Calculated properties

Sb₂SeTe₂ (space group No. 6), 2D sheet, 2 layers | PBE+D3(BJ) | cleavage energy: 0.46 J/m²